Calculated properties

Formula	System	Functional	Remark	Quadrupole coupling C_Q of ⁷¹Ga [MHz]	Field-gradient asymmetry η
a-InGaZnO₄ (cooling rate 3 K/ps)	Ga atom (bonded to 4 O; 3.56 Å from the defect) at an O vacancy holding two H (charge +2; as one H on metal and a hydroxyl; the missing O was bonded to 2 In and 1 Zn; nearest metals In at 2.1 Å, Zn at 2.1 Å, In at 2.2 Å, Ga at 2.9 Å and Zn at 3.4 Å)	DFT (r2SCAN)	such values missed their lab check; a learned potential made the glass	20.7	0.47